Simulation summary

According to PET-OMat-S (machine-learned potential), a copper atom occupying a nickel lattice site in NiIr$_4$ in R$\bar{3}$m (1 in every 7 substituted) has an energy of substitution of 0.2 eV.
According to optB86b-vdW, a sulfur atom occupying an oxygen lattice site (next to 1 Lu and 2 Ta) in TaLuO$_4$ in C2/m (1 in every 24 substituted) (remark: doubtful: it includes the strain energy of another functional's geometry) has an energy of substitution of 4.1 eV.